Computed values

Calculations on a Ga dangling bond (backed by three N) near the interface of SiO2 on the polar faces of Al0.25Ga0.75N (0.6 Å into the Al0.25Ga0.75N from interface 1, the metal face, (0001), of Al0.25Ga0.75N against SiO2, total charge 0, reaction: among the atoms of Ga-Cl + H2O, a step that breaks Al-Cl and forms Al-O) with HSE06 + transition-state theory with a kT/h prefactor (remark: one path at one site in one model; a more direct path may be much lower; not checked against measurements) yield a log10 of the reverse rate in s⁻¹ at 125 °C of -10.4 and a log10 of the reverse rate in s⁻¹ at 400 °C of -0.6.

Calculations on a T-phase (P42/nmc) HfO₂ (112) film with 8 layers of metal ions and vacuum on both sides ((a, b, c) = (3.6, 3.6, 5.2) Å for indexing, 2:1 F-for-O exchange on both faces, 3 O replaced per face per 36 Å² cell) with r²SCAN+rVV10 (remark: the same calculation in HSE06 missed its lab check; it may have no barrier to the lower form; only metastable; the k-mesh can miss a band edge) yield an ionisation energy I from bulk Ev at the face with higher E_vac of 10.11 eV and a bulk-based ionization potential (IP) of the surface with lower E_vac of 10.05 eV.

Calculations on a Ga atom (bonded to 4 O; 2.90 Å from the defect) at interstitial H (charge +1; as a hydroxyl; nearest metals Ga at 2.4 Å, Ga at 2.5 Å, Ga at 2.9 Å, Ga at 3.0 Å and Ga at 3.0 Å) in amorphous oxide of Ga and Zn in the atomic ratio 5:1 with HSE06 on r²SCAN geometries (remark: such values missed their lab check; a learned potential made the glass) yield a nuclear quadrupole coupling constant C_Q of ⁷¹Ga of -16.1 MHz.

Calculations on Li_Mg-N_O in periclase (magnesium oxide) (charge -1, spin 1/2, about C4v symmetry, nucleus: N with 5 Mg at 2.10 to 2.14 Å and 1 Li at 2.23 Å, part of the defect and with the most spin) with DD-PBE0 on HSE06 geometries yield an a_iso(¹⁴N) of 14.9 MHz, a dipolar hyperfine coupling T of ¹⁴N (A∥ = A_iso + 2T) of 36.6 MHz, a ¹⁴N quadrupole coupling constant e²qQ/h of 7.07 MHz and a spin density integrated over the atom's Voronoi cell of 0.815 electrons.